Simulation summary

Formula & Space group & Case & Method & Remark & Bulk modulus B0 [GPa] \\
\hline
BaAl2Fe2O7 & P63/m & at 4.5 GPa & r2SCAN & - & 170 \\
MnBGe & P21/m & - & PET-OMat-S (machine-learned potential) & - & 163 \\
CaCoGe & Pnma & at 6 GPa & PET-OMAD-S (machine-learned potential) & - & 116 \\
Al6MoO12 & R-3 & - & PET-OMAD-S (machine-learned potential) & - & 222 \\
Au2Al2SeS3 & C2 & on the lattice of Ag2Al2SeS3 & r2SCAN & - & 34 \\
SiSe2 & P-3m1 & - & rVV10 & - & 40 \\
Na2SiMoN4 & I-4 & - & PET-OMat-S (machine-learned potential) & - & 81 \\
MgSnB4 & P6/mmm & - & PET-MAD-S 1.6 (machine-learned potential) & - & 140 \\
ULa2O6 & P-3m1 & - & PBEsol & - & 144 \\
Cr6FeNi5 & Immm & - & MEAM (force field) & - & 198 \\
NiAg4 & Immm & - & PBEsol & - & 134 \\
Zr2SnC MAX phase & - & - & HSE06 & - & 141 \\
GeTiO3 & Pm-3m & - & MACE-MPA-0 (machine-learned potential) & - & 157 \\
Y2Mn2Ga2Si & C2/m & - & PET-OMat-S (machine-learned potential) & - & 76 \\
Sc2Rh4ZnIn & R-3m & - & PET-OMat-S (machine-learned potential) & - & 145 \\
Nb4MoGa & P4/mcc & - & PBEsol & - & 179 \\
Fe6Mn3PdNi2 & P4/mmm & - & SevenNet-0 (machine-learned potential) & - & 226 \\
MgHg3SSe3 & P3m1 & - & r2SCAN & - & 51 \\
YScAu2Ge2 & P3m1 & - & PET-MAD-S 1.6 (machine-learned potential) & - & 99 \\
ScInAl2N4 & P4/mmm & - & PET-MAD-S 1.6 (machine-learned potential) & - & 219 \\
Zr2WAl & P4/mmm & - & optPBE-vdW & - & 127 \\
Mg5NbO6 & C2/m & - & r2SCAN & doubtful: a missing or small moment may come from starting with too little spin, or none & 174 \\
LaAuO3 & Ama2 & - & PBEsol & - & 114 \\
TiWAl10 & P312 & - & PBEsol & - & 114 \\